* CuAg [P-6m2]: DFT-HSE06 density of states within about 0.2 eV of the Fermi level 0.235 states/eV per atom, mean Fermi velocity 14.56 10⁵ m/s